Crystal & Symmetry & System & Theory & Remark & Result \\
\hline
Ni-Al compound Ni$_2$Al$_3$ & P-3m1 & Ru–vacancy complex (Ru$_{i}$–v$_{Al}$), vacancy on the 2d Al site, in a hole beside the vacant site & PBEsol + defect scattering theory & not checked against measurements & average residual resistivity per at.% over crystal directions, dilute limit 25.4 μΩ cm per at.% \\
reaction Al(N(CH3)2)2(dmap)* → Al(N(CH3)2)2* + dmap* on Al-terminated NiAl(100) & - & dmap: 1-dimethylamino-2-propoxide & harmonic transition-state theory on r²SCAN+rVV10//rev-vdW-DF2 & the same calculation in rev-vdW-DF2 missed its lab check on barriers & lg(k$_{fwd}$/s⁻¹) at 200 °C 8.0; lg(k$_{fwd}$/s⁻¹) at 300 °C 8.9; lg(k$_{fwd}$/s⁻¹) at 400 °C 9.6; log10 of the backward rate constant in site⁻¹ s⁻¹ at 300 °C and unit coverages 6.0; log10 of the reactive sticking coefficient at 300 °C 0.0 \\
unsupported (101) nanosheet comprising 8 cationic layers of orthorhombic Pca21-HfO$_2$ & - & P ∥ c, NH$_2$⁻(ads) on the P+ face and H⁺(ads) on the P− face, 1 of each per 36 Å² cell & r²SCAN+rVV10 & not checked against measurements; the bare film is only metastable; sensitive to the arrangement of H & ionization energy shift with respect to the bare film (referenced to the bulk band edge, average of both faces) -0.45 eV \\
GaN(10-10) slab with each top Ga terminated by a single OH and each top N by a single H & - & C atom (in C8H25HfN4; bonded to 3 H and N; one of 8 alike) of reacted Hf(NMe2)4 (split into C6H18HfN3 (on O) and C2H7N (with H from the slab, with no bond to the surface)), coverage 1.01 × 10¹⁴ cm⁻² & PBEsol ΔSCF on r²SCAN+rVV10 geometries & its lab check passed, but had no case like this; other products may be lower & C 1s binding energy (referenced to the vacuum level of the adsorbate-free surface, calibrated to one measured line) 289.90 eV \\
clean monoclinic ZrO$_2$(001) & - & ordered monolayer of the thiol C6H6S (R-SH → RS* + H*, R = phenyl, H* on a surface anion), 2.48 × 10¹⁴ molecules/cm², 2 per cell & r²SCAN+rVV10 on rev-vdW-DF2 geometries & not checked against measurements; the surface may rebuild to a lower form & SAM formation energy per molecule vs the unfunctionalized surface and gas-phase precursor (negative if exothermic) -2.03 eV \\
GaN:Mg,Ge (4.17 and 4.17 cat%, respectively), layered hexagonal structure with the layers fixed flat & - & σ = 0, single SQS configuration, Ga$_{44}$Mg$_2$Ge$_2$N$_{48}$ & r²SCAN+rVV10 & not checked against measurements & unit-cell edge length a 3.310 Å; c-axis length 4.675 Å \\
a-HfO$_2$/a-InGaZn$_4$O$_7$ stack & - & O atom (bonded to 3 Zn at 1.97 to 2.06 Å and 1 In at 2.07 Å; 4.4 Å from the defect's centre; 2.8 Å into the amorphous InGaZn4O7 from the interface) at an O vacancy (charge +2; 0.6 Å into the amorphous InGaZn4O7 from the interface) in a stack & PBEsol ΔSCF on HSE06 geometries & atoms' shifts narrowly missed their lab check; one small model of the interface; includes a wider rearrangement of the stack & O 1s CLS vs. mean BE inside defect-free a-InGaZn$_4$O$_7$ 0.29 eV; oxygen 1s chemical shift excluding final-state screening, referred to the average photoemission line inside the amorphous InGaZn$_4$O$_7$ film without the defect 0.30 eV; core-hole screening part of the oxygen 1s XPS peak shift from the mean position inside the defect-free amorphous InGaZn$_4$O$_7$ layer -0.01 eV \\
fluorine incorporated in place of oxygen in an amorphous In-Zn-O network (In-to-Zn ratio of 2 to 1) & - & site average & HSE & a learned potential made the glass; not checked against measurements; the sites that gave a value needn't be typical; some of the neutral vacancies are shallow in r2SCAN, and may ionise in a larger cell & Fermi level, counted upwards from the conduction band minimum, at which the ion takes two electrons and parts into a neutral O vacancy and a distant ion (charge +1) 0.88 eV \\
OH-terminated α-cristobalite SiO$_2$(101) with 4.9 single Si-OH groups per nm² & - & band of the rock of CH3 bonded to C (the highest in wavenumber of 5 such; 3 modes per cell) at the reacting site after the step O-H* + Hf(OiPr)4 → O-Hf(OiPr)3* + iPrOH, cell area 1.6 nm² & GGA-PBEsol & such values missed their lab check in r2SCAN+rVV10; another conformer than in r2SCAN+rVV10; the product may have lower forms & mean harmonic wavenumber weighted by IR intensity 1141 cm⁻¹ \\
S-doped GaP (F-43m, 7.7×10²⁰ cm⁻³, 3.12% of P sites substituted) & - & neutral dopants on a regular lattice, r2SCAN cell of the dopant-free crystal, SOC off & HSE06 on r²SCAN geometries & not checked against measurements; the sampled k-points may miss some valleys & Fermi energy measured from the bottom of the conduction band 0.241 eV \\
gas-phase dissociative ionization e⁻ + GeMe3(iPr) → GeMe2(iPr)⁺ + CH3 + 2 e⁻ & - & - & CCSD(T)//ωB97X-D3(BJ) & not checked against measurements & thermodynamic threshold (T = 0 K) 9.70 eV \\
a-Si$_4$O$_5$N$_2$ & - & reaction Si-O + HCl → Si-Cl + H-O of one molecule with one Si-O bond, a single 1.63 Å bond, picked for its low TS energy, between the attacked Si (bound to 3 O, 1 N) and the leaving O (bound to 2 Si, bond angle 131°) & transition-state theory on r²SCAN+rVV10 & not checked against measurements; a learned potential made the glass; rough, as the saddle's unstable mode wasn't resolved; the attacked bond doesn't fully break; no tunnelling or back reaction & decadic logarithm of the kinetic prefactor in s⁻¹ with the zero-point vibrational term at 25 °C 11.2; log10 of the rate constant in s⁻¹ from the pre-reaction complex at 400 °C 4.5; log10 of the number of reactions per bond per second at 400 °C when equilibrated with the gas at 1 bar 1.0; decadic logarithm of the kinetic prefactor in s⁻¹ with the zero-point vibrational term at 400 °C 11.4; log10 of the rate constant in s⁻¹ from the pre-reaction complex at 900 °C 7.5; log10 of the number of reactions per bond per second at 900 °C when equilibrated with the gas at 1 bar 2.8 \\
gaseous W(NtBu)(NMe2) & - & name: (tert-butylimido)(dimethylamido)tungsten & G0W0@ωB97X-D3(BJ)//ωB97X-D3(BJ) & not checked against measurements; a ground state's spin is unsure & vertical ionization energy from occupied level 19 (counted from the HOMO, degenerate levels as one) 15.0 eV; vertical ionization energy from occupied level 20 (counted from the HOMO, degenerate levels as one) 15.4 eV; vertical ionization energy from occupied level 21 (counted from the HOMO, degenerate levels as one) 15.7 eV; vertical ionization energy from occupied level 22 (counted from the HOMO, degenerate levels as one) 16.1 eV; vertical ionization energy from occupied level 23 (counted from the HOMO, degenerate levels as one) 17.4 eV; vertical ionization energy from occupied level 24 (counted from the HOMO, degenerate levels as one) 20.2 eV \\
reaction SiH4* + Cl* → SiH3* + HCl* on Ni-terminated δ-Ni2Si(100) (axes b < a < c) precovered with 5.7 Cl per nm² & - & surface cell area 1.05 nm² & harmonic transition-state theory on optB88-vdW//rev-vdW-DF2 & the same calculation in rev-vdW-DF2 missed its lab check on clean surfaces' barriers; an adsorbed state may be short-lived; the barrier may be too high, as the path starts above the reactants' lowest state & log10 of the backward rate constant in site⁻¹ s⁻¹ at 300 °C and unit coverages 2.9 \\
amorphous Ga-Zn-O with Ga:Zn = 5:1 & - & Ga atom (with a share of the trapped electrons; neighbours O at 1.84, 1.89 and 2.04 Å; H at 2.20 Å; nearest metal Ga at 2.39 Å; 1.92 Å from the defect) at an O vacancy holding one H (charge -1; as H on metal; the missing O was bonded to 3 Ga; nearest metals Ga at 1.9 Å, Ga at 2.0 Å, Ga at 2.5 Å, Ga at 2.9 Å and Zn at 3.0 Å) & LAK on r²SCAN geometries & such values missed their lab check; a learned potential made the glass; metals trap two of the electrons; includes a lasting rearrangement of the glass & C_Q(⁷¹Ga) 40.2 MHz; asymmetry parameter η of the electric field gradient tensor 0.65 \\
the reaction SiF3N(CH3)2* → N(CH3)2* + SiF3* on Si-terminated ZrSi2(021) (axes c < a < b) & - & - & harmonic transition-state theory on RPBE//rev-vdW-DF2 & DFT didn't follow the whole path & log10 of the backward rate constant in site⁻¹ s⁻¹ at 300 °C and unit coverages -2.9; log10 of the reactive sticking coefficient at 300 °C -17.0 \\
RhCl(CO)$_2$(ads) on (Al,Rh)-terminated RhAl(110) with CH$_3$(ads) already present at 5.9 nm⁻² & - & surface cell area 1.01 nm² & rev-vdW-DF2 & it may split as it lands & q$_{Bader}$(ads) -1.10 e; change in surface work function after adsorption 0.62 eV; highest harmonic vibrational frequency of the adsorbate 2000 cm⁻¹ \\
the aqueous cleavage of the Ge-N bond of GeF3-NH2 (a cluster model of the oxidised surface of a nitride of Ge) by water & - & 3 further explicit waters, in pure water, associative path & B3LYP-D4/C-PCM & this method missed its lab check & free-energy increase ΔG at 25 °C between the two states identified by ωB97M-V as setting the barrier 74.6 kJ/mol \\
amorphous Ga-Zn-O with Ga:Zn = 1:5 & - & O atom (bonded to 4 Zn at 1.91 to 2.01 Å), quenched structure 5, no defects & r²SCAN & such values missed their lab check; a learned potential made the glass; the sign means little, as η is near 1 & electric quadrupole coupling constant C_Q of the O-17 nucleus -1.14 MHz; asymmetry parameter η of the electric field gradient tensor 0.92 \\
near-interface V_Al in a pseudomorphic Al$_{0.25}$Ga$_{0.75}$N/GaN(0001) heterostructure & - & 1.0 Å deep in Al$_{0.25}$Ga$_{0.75}$N, from interface 2 (N-polar (000-1) GaN against Al$_{0.25}$Ga$_{0.75}$N), 4-fold N coordinated & r²SCAN & one site in one model; a broken-symmetry spin state; the same calculation in HSE06 missed its lab check & defect effective U parameter centered on charge state 0 0.93 eV \\
amorphous In-Ga-O with In:Ga = 1:2 & - & Ga atom (bonded to 4 O; 2.40 Å from the defect) at interstitial H (charge +1; as a hydroxyl; nearest metals Ga at 2.2 Å, Ga at 2.4 Å, Ga at 2.5 Å, In at 2.9 Å and Ga at 3.3 Å) & r²SCAN & not checked against measurements; a learned potential made the glass; without the cell's charged background, about 0.2 eV higher per unit of positive charge; with the core hole its sign may differ & initial-state contribution to the Ga 1s binding energy shift from the average over Ga atoms in the defect-free film 0.34 eV; Ga 1s binding energy shift without final-state effects, relative to the same atom in the absence of the defect 0.17 eV \\
MoC & P-6m2 & Pt on Mo's site, rich limits set by the pure elements or spontaneous vacancies, ignoring other compounds & PBEsol on r²SCAN geometries & not checked against measurements & Pt impurity formation energy in the Mo-rich limit, referenced to bulk Pt 2.73 eV; Pt impurity formation energy in the C-rich limit, referenced to bulk Pt 2.28 eV \\
reaction AlH3(N(CH3)3)* → AlH2(N(CH3)3)* + H* on Ru(0001) precovered with 2.5 acac per nm² & - & 1.59 nm² cell, acac: acetylacetonate & rev-vdW-DF2 & this method missed its lab check on clean surfaces' barriers & E$_{TS}$ − E$_{IS}$, with the adsorbed reactant as initial state 0.31 eV; transition-state energy referenced to the vapor-phase reactant -2.94 eV \\
antipolar orthorhombic (Pbca) Hf0.5Zr0.5O2 with S on 1.56% of the anion sites & - & σ = 0, single SQS configuration, Hf$_{16}$Zr$_{16}$O$_{63}$S & DFT-LDA & not checked against measurements & short lattice constant of the pseudocubic cell 4.986 Å; intermediate pseudocubic lattice parameter 5.023 Å; longest pseudocubic lattice parameter 5.211 Å \\
bare β-Ga2O3(010) & - & Cl atom (in Cl3Hf; bonded to Hf, and to Ga of the surface; one of 2 alike) of reacted HfCl4 (split into Cl3Hf (on Ga and O) and Cl (on Ga)), coverage 0.73 per nm² & r²SCAN+rVV10 & the surface is metastable, as it has a lower form; other products may be lower & r(Cl-Hf) 2.65 Å; chlorine–gallium bond distance to the surface 2.25 Å; vertical position with respect to the top non-H surface atom prior to adsorption 1.8 Å \\
O-covered Ta(110) at a coverage of 13.0 O atoms/nm², starting from the clean surface & - & reaction 1/2 O2(g) → O(surface), 0.92 nm² surface cell & r²SCAN+rVV10 & this method missed its lab check & avg. reaction energy, zero to current coverage -4.98 eV; coverage-averaged reaction energy, 9.8 nm⁻² → this coverage -4.40 eV \\
HfZrO$_4$ (hafnium zirconium oxide) & Pc & Y-for-Hf substitution (Y$_{Hf}$), polar orthorhombic phase, Hf and Zr in alternate (001) planes, charge 0, spin 1/2, about C1 symmetry, nucleus: Hf with 7 O at 2.02 to 2.22 Å, 2.21 Å from the atom with the most spin & r²SCAN on HSE06 geometries & a lower, rearranged state exists; the defect's images may have set the spin's place & atomic spin population (Voronoi partitioning) -0.015 electrons \\
fourth intermediate in the aqueous cleavage of the Si-O bond of SiF2-O in the ring SiF2O(SiH2O) (a cluster model of strained SiO2) by H3PO4 & - & 3 further explicit waters, etchant at 1 mol/L, associative path; at this point: adduct & B3LYP-D4/C-PCM & - & Si–O distance to the leaving group 1.924 Å \\
wurtzite ZnO & - & Cu–S complex (Cu$_{Zn}$–S$_{O}$), charge +2, spin 1/2, about C1 symmetry, nucleus: Zn with 4 O at 1.91 to 2.03 Å and 1 Cu at 2.59 Å, 2.59 Å from the atom with the most spin & r²SCAN on HSE06 geometries & - & atomic spin population (Voronoi partitioning) 0.008 electrons \\
alpha-Al2O3 & R-3c & vanadium (V, which isn't a vacancy) on Al's site, charge +1, spin 1/2, about C1 symmetry, nucleus: O with 3 Al at 1.87 to 2.00 Å and 1 V at 2.00 Å, 2.0 Å from the atom with the most spin & r²SCAN on HSE06 geometries & - & ¹⁷O quadrupolar coupling constant C$_Q$ 2.71 MHz; atomic spin population (Voronoi partitioning) 0.016 electrons \\
Be/Sn co-doped rocksalt AlN with 25% Be and 25% Sn on the cation sites & - & σ = 0, single SQS configuration, Al$_{24}$Be$_{12}$Sn$_{12}$N$_{48}$ & GGA-PBEsol & the same calculation in r2SCAN+rVV10 missed its lab check & E − E$_{wz}$ 390.5 meV per formula unit \\
MgZnSe2 & P-4m2 & As on Zn's site, an ordered alloy & r²SCAN+rVV10 & - & QTAIM charge of the As atom with the defect in the +2 charge state 0.67 e; QTAIM charge of the As atom with the defect in the +1 charge state 0.68 e; QTAIM charge of the As atom with the defect in the 0 charge state 0.41 e; QTAIM charge of the As atom with the defect in the -1 charge state -0.02 e \\